First-principles data

- MoCrMn4 in F-43m, #216: r²SCAN mean spins with what they induce (Cr) 2.68 μB, mean spins with what they induce (Mn) 2.55 μB